C10H9CuN3O6PV [P-1] by r2SCAN+rVV10 → P 3p PDOS per atom integrated over occupied states 1.1, P 3p-band center vs. VBM (occupied states) -6.14 eV, O 2p PDOS per atom integrated over occupied states 4.9, O 2p-band center vs. VBM (occupied states) -3.67 eV, N 2p PDOS per atom integrated over occupied states 3.5, N 2p-band center vs. VBM (occupied states) -5.44 eV
strontium palladium silicide (SrPd4Si2) [P42/mnm, tetragonal] by r2SCAN meta-GGA → zz component of the Sr electric-field-gradient tensor in its principal axis system -3.34 ×10²¹ V/m², quadrupole asymmetry parameter for strontium 0.60, absolute value of the nuclear quadrupole coupling constant of strontium 24.6 MHz, highest Sr NQR frequency 3.99 MHz, zz component of the Pd electric-field-gradient tensor in its principal axis system -4.94 ×10²¹ V/m², quadrupole asymmetry parameter for palladium 0.23
KPtS2O9 [P-1] by r2SCAN meta-GGA → average volume of potassium atoms by Bader partitioning 20.1 Å3, average volume of platinum atoms by Bader partitioning 13.7 Å3, average volume of sulfur atoms by Bader partitioning 3.6 Å3, average volume of oxygen atoms by Bader partitioning 14.9 Å3
PaHfSe4 [C2/m] by HSE06 hybrid DFT → calculated minimum direct energy gap 1.52 eV
Mg4Ir2SnGe [P-6m2] by r2SCAN meta-GGA → volume-normalized absorption cross section of a small nanosphere in water (400–700 nm) 19 μm²/μm³, volume-normalized absorption cross section of a small nanosphere in water (700–1350 nm) 5.0 μm²/μm³
AcSeCl [Pnma, orthorhombic] by r2SCAN+rVV10 shifted to the HSE06 gap → refractive index n (λ → ∞) 2.34, high-frequency dielectric constant ε∞ 5.45, n at 589 nm 2.44, static electronic birefringence 0.059, refractive-index anisotropy at 589 nm 0.076, direct absorption edge (α = 1 μm⁻¹) 3.24 eV
CsCl-type LaCd [Pm-3m, cubic] by r2SCAN meta-GGA → La magnetic moment 0.21 μ_B
potassium bismuth zinc oxide (K3BiZn2O6) [C2/m, monoclinic] by HSE06 hybrid DFT → calculated bandgap 2.90 eV
rubidium manganese chloride (Rb3Mn2Cl8) [C2/m, monoclinic] by r2SCAN+U+rVV10 → largest sphere-integrated spin magnetisation 4.06 μ_B
potassium rhodizonate (KC3O3) by r2SCAN meta-GGA → average K Bader charge 0.89 e, average C Bader charge 0.90 e, average O Bader charge -1.20 e
copper rhodium sulfide (CuRhS2) [R-3m, rhombohedral] by r2SCAN meta-GGA → 11 component of the elastic stiffness tensor in Voigt notation 148 GPa, 12 component of the elastic stiffness tensor in Voigt notation 59.8 GPa, 13 component of the elastic stiffness tensor in Voigt notation 85.4 GPa, 33 component of the elastic stiffness tensor in Voigt notation 296 GPa, 44 component of the elastic stiffness tensor in Voigt notation 11.0 GPa, 14 component of the elastic stiffness tensor in Voigt notation -1.2 GPa
intermetallic CaPdAl11 [C2/m, monoclinic] by r2SCAN meta-GGA → bulk resistivity times mean free path along the axis where the product is largest 16.9 ×10⁻¹⁶ Ω m²
Pd3S4 [Fd-3m] by r2SCAN meta-GGA → reflectivity for light of wavelength 450 nm 40 %, reflectivity for light of wavelength 550 nm 61 %, reflectivity for light of wavelength 633 nm 62 %, reflectivity for light of wavelength 650 nm 62 %
intermetallic CrFeRh2 [I-4m2, tetragonal] by r2SCAN meta-GGA → ħω_p (intraband, unscreened) 3.88 eV, minimum unscreened plasma energy over polarizations 3.45 eV, lowest bulk plasmon energy 9.78 eV, Q_LSP (−ε′/ε″) at 633 nm 0.11, solar energy absorption of an opaque layer 35 %, fraction of daylight transmitted by a 10-nm-thick film 13 %
intermetallic ScZr2Pd2 [P4/mbm, tetragonal] by r2SCAN meta-GGA → reflection dip wavelength λ_dip 420 nm, reflectance at the dip minimum 39 %
intermetallic Y6RhAg5 [Cmmm, orthorhombic] by r2SCAN meta-GGA → imaginary part of the interband dielectric function at 0.5 eV 70, imaginary part of the interband dielectric function at 0.75 eV 37, imaginary part of the interband dielectric function at 1 eV 19, imaginary part of the interband dielectric function at 1.25 eV 12, imaginary part of the interband dielectric function at 1.5 eV 7.4, imaginary part of the interband dielectric function at 2 eV 6.9
intermetallic Nb4WIr5 [P4/mmm, tetragonal] by r2SCAN meta-GGA → imaginary part of the interband dielectric function at 3 eV 26, imaginary part of the interband dielectric function at 5 eV 14
intermetallic Sr2Rh4Sn3Bi [P-4m2, tetragonal] by r2SCAN meta-GGA → real part of the relative permittivity at 633 nm -5.6, imaginary part of the relative permittivity at 633 nm 11
LaRhAg [Cmcm] by r2SCAN meta-GGA → CIELAB lightness L* 76, CIE 1976 a* coordinate 4, colour coordinate b* 1, chroma in the CIE L*a*b* colour space 4
zirconium cobalt arsenide (ZrCo6As4) [P-6m2, hexagonal] by r2SCAN meta-GGA → enthalpy of formation -0.29 eV per atom
scandium osmium germanide (ScOsGe2) [Pbam, orthorhombic] by r2SCAN meta-GGA → DOS at EF 0.36 per eV per atom
Zr8C3Bi2N3 [P-3m1] by r2SCAN meta-GGA → G 85.4 GPa, Young's modulus E 220 GPa, ν 0.29, density 8.26 g/cm³, hydrostatic bulk modulus 170 GPa, universal anisotropy 0.09
cesium tetrabromomanganate (Cs2MnBr4) [Pnma, orthorhombic] by r2SCAN+U+rVV10 → pressure derivative of the band gap -1.7 meV/GPa, calculated V(dE_g/dV) 0.02 eV, calculated direct-gap volume deformation potential aV 0.02 eV, d ln M/d ln V 0.01, hydrostatic bulk modulus 13.0 GPa
sodium lithium vanadium bromide (Na2LiVBr6) [R3, rhombohedral] by r2SCAN+U+rVV10 shifted to the HSE06 gap → calculated onset energy in excess of the band gap Eg 0.00 eV, direct absorption edge (α = 10 μm⁻¹) 4.30 eV, optical absorption coefficient for vertical transitions at a wavelength of 589 nm 0.00 per μm, η_max of an ideal 0.5 μm thick solar cell (direct transitions only) 10.1 %
bismuth copper selenide (BiCu3Se4) [Pmn21, orthorhombic] by r2SCAN meta-GGA → G 14.5 GPa, Young's modulus E 40.4 GPa, ν 0.39, density 6.37 g/cm³, hydrostatic bulk modulus 63.1 GPa, universal anisotropy 0.35
magnesium titanium oxide (MgTi8O16) [P1, triclinic] by HSE06 hybrid DFT → magnitude of the largest Ti magnetic moment within atomic spheres 0.63 μ_B
LaTiPO [P4/nmm, tetragonal] by r2SCAN meta-GGA → average La Bader charge 2.00 e, average Ti Bader charge 1.23 e, average P Bader charge -1.88 e, average O Bader charge -1.35 e
intermetallic YGa4Al [Pmma, orthorhombic] by r2SCAN meta-GGA → DOS at EF 0.33 per eV per atom
strontium nickel boride (Sr2Ni6B) [Fm-3m, cubic] by r2SCAN meta-GGA → Ni 3d PDOS per atom integrated over occupied states 9.0, centroid of the occupied Ni 3d PDOS (EF = 0) -1.33 eV, B 2p PDOS per atom integrated over occupied states 2.9, centroid of the occupied B 2p PDOS (EF = 0) -3.62 eV
Cd2Ge3O8 [C2/m, monoclinic] by r2SCAN meta-GGA → G 55.7 GPa, Young's modulus E 150 GPa, ν 0.35, density 6.41 g/cm³, hydrostatic bulk modulus 163 GPa, universal anisotropy 2.1
silver gold telluride (Ag2AuTe3) [Immm, orthorhombic] by r2SCAN meta-GGA → reflection dip wavelength λ_dip 530 nm, reflectance at the dip minimum 20 %
rubidium barium iridium oxide (RbBa2IrO4) [I4/mmm, tetragonal] by r2SCAN meta-GGA → effective mass of electrons 6.10 mₑ